Calculated properties

Calculations on an O atom (bonded to 3 Ga; 3.98 Å from the defect) at interstitial H (charge -1; as H on metal; nearest metals Zn at 1.6 Å, Zn at 1.7 Å, Zn at 2.8 Å, Ga at 3.0 Å and Zn at 3.1 Å) in amorphous Ga-Zn-O with Ga:Zn = 2:1 with LAK on r2SCAN geometries (remark: such values missed their lab check; a learned potential made the glass; usually not the lowest form at this charge) yield a quadrupole coupling C_Q of ¹⁷O of 4.17 MHz. Calculations on an O atom (bonded to 1 In and 2 Ga; 3.83 Å from the defect) at an O vacancy (charge +2; the missing O was bonded to 1 In and 2 Ga; nearest metals Ga at 1.7 Å, Ga at 2.0 Å, In at 2.5 Å, Ga at 3.0 Å and Ga at 3.0 Å) in amorphous In-Ga-O with In:Ga = 1:2 with r²SCAN (remark: such values missed their lab check; a learned potential made the glass) yield a quadrupole coupling C_Q of ¹⁷O of 4.90 MHz and a field-gradient asymmetry η of 0.60.